DFT results

Q: What does PBE+D3(BJ) give for wurtzite InAs in P63mc (remark: doubtful: it includes the strain energy of another functional's geometry)?
A: The ΔEf is -0.16 eV atom⁻¹.
Measurements on InAs (F-43m) find a formation enthalpy of -58.6 kJ/mol (298 K).

Task: estimate the WC result for bromine substituting for selenium in a sheet of Se2V (4.17% Br doping).
Answer: electron work function 5.02 eV